Computed values

formula, case, method, remark, result
non-crystalline In–Ga–Zn oxide with [In]:[Ga]:[Zn] = 5:1:3, "O atom (bonded to 2 In and 2 Zn; 2.67 Å from the defect) at an O vacancy holding two H (charge 0; as two H on metals; the missing O was bonded to 2 In and 1 Zn; nearest metals In at 2.1 Å, In at 2.1 Å, Zn at 2.2 Å, In at 3.2 Å and Zn at 3.2 Å)", r²SCAN, such values missed their lab check; a learned potential made the glass, quadrupole coupling C_Q of ¹⁷O 3.24 MHz; field-gradient asymmetry η 0.63
"m-Hf0.5Zr0.5O2 (-101) slab in vacuum (P21/c, 8 cation layers)", "Hf and Zr ordered on alternate planes, 3 peroxide-forming O added to each side of the 35 Å² slab cell", PBEsol on r2SCAN+rVV10 geometries, not checked against measurements, "surface energy (mean of both faces, relative to the crystal and free O2 at 0 K) 1.91 J/m2; energy relative to the bulk monoclinic (P21/c) phase and free O2 at 0 K 520.7 meV per cation; energy change from the bare film (per O added as a peroxide, taking up O2, negative if favorable) 0.366 eV; magnitude of the difference between its faces' vacuum levels 0.00 eV"